rev-vdW-DF2 predicts that breakdown of SiHOH already adsorbed on ruthenium (10-15) into OH* and SiH* (remark: the barrier may be far too high, as the path may not begin at the reactant's lowest pose) has a O-Si distance in the transition state (breaking bond) of 2.18 Å, a magnitude of the transition state's imaginary frequency (rigid slab) of 211 cm-1, a net Bader charge on the adsorbate in the transition state of 0.09 e and a zero-point correction to the forward barrier of 0.01 eV.